* Zn2SnO4 (P4122), Fe on Sn's site: r²SCAN (remark: this charge state isn't settled) nearest-neighbour distance d$_{NN}$ of Fe (neighbour: O), charge +1 1.83 angstrom, off-center displacement of Fe (charge state +1) 0.02 angstrom, nearest-neighbour distance d$_{NN}$ of Fe (neighbour: O), charge 0 1.85 angstrom, off-center displacement of Fe (charge state 0) 0.01 angstrom, nearest-neighbour distance d$_{NN}$ of Fe (neighbour: O), charge -1 1.95 angstrom, off-center displacement of Fe (charge state -1) 0.07 angstrom
* 4H-SiC, (B$_{\mathrm{Si}}$–Sc$_{\mathrm{Si}}$) defect complex, 4H polytype, charge 0, C1 symmetry, local vibrational mode: the highest of 3, mainly a stretch of C-B: HSE06 at r2SCAN's lattice (remark: may lie within the host's longitudinal optical band) harmonic wavenumber 987 cm-1
* Ru(EtCp)2 adsorbed on amorphous HfO2 with 6.7 F per nm², coverage 0.84 × 10¹⁴ cm⁻², molecular state: ωB97M-V//r2SCAN+rVV10 (remark: not checked against measurements; one small patch, and a learned potential made the glass; the surface is metastable, as it has a lower form) binding energy to the surface (negative if bound) -1.53 eV
* ferroelectric Pca2_1 ZrO$_{2}$(111) film sandwiched between Ru(0001) electrodes under short-circuit conditions, 6 cation planes thick, hcp Ru strained to fit the film, abrupt single-domain model, polarization counted from cubic fluorite, with 1/2 O removed and 1/2 F added for each outermost cation at its top interface, polarized toward the top interface, planes counted from the interface that the polarization points away from: r2SCAN+rVV10 (remark: not checked against measurements) polar cation–anion off-centring along the film normal in cation layer 1 0.16 angstrom, polar cation–anion off-centring along the film normal in cation layer 2 0.19 angstrom, polar cation–anion off-centring along the film normal in cation layer 3 0.18 angstrom, polar cation–anion off-centring along the film normal in cation layer 4 0.18 angstrom, polar cation–anion off-centring along the film normal in cation layer 5 0.18 angstrom
* gaseous ZnMe(OMe), name: methoxo(methyl)zinc: binary-encounter-Bethe (BEB) theory on G0W0 levels//ωB97X-D3(BJ) (remark: this method missed its lab check) maximum total electron-impact ionization cross section 11.0 Å²
* reaction SiH3CH3* → SiH2CH3* + H* on Si-terminated IrSi(011) (axes b < a < c) precovered with 2.5 CH2CHCH2 per nm², cell cross-section 1.57 nm^2: RPBE//rev-vdW-DF2 (remark: the clean surface's value is doubtful) change in transition-state energy from the clean surface, with both energies relative to the gas 0.80 eV
* cubic Y$_{2}$O$_{3}$ (Ia$\bar{3}$), point defect Ni$_{\mathrm{Y}}$, at the Y site with 6 O neighbors (average distance 2.28 Å), spin moment 2 μB in the -1 charge state and 1 μB in the -2 charge state, with the -1 charge state in a metastable structure: DD-r2SCAN (remark: the host also self-traps holes; such values missed their lab check) vertical emission energy for radiative hole capture at charge state -2 3.86 eV
* perovskite-type SrTiO$_{3}$ in which bismuth replaces 1 of the strontium atoms and scandium replaces 1 of the titanium atoms in 8 formula units, one quasi-random cell, stress-free, space group R3, pseudocubic axes a ≤ b ≤ c: PBEsol on r2SCAN+rVV10 geometries (remark: not checked against measurements) ⟨Z*$_{aa}$⟩ of Sr 2.58 e, ⟨Z*$_{bb}$⟩ of Sr 2.58 e, average Born effective charge of Sr along the c axis 2.58 e, ⟨Z*$_{aa}$⟩ of Bi 4.52 e, ⟨Z*$_{bb}$⟩ of Bi 4.52 e, average Born effective charge of Bi along the c axis 4.52 e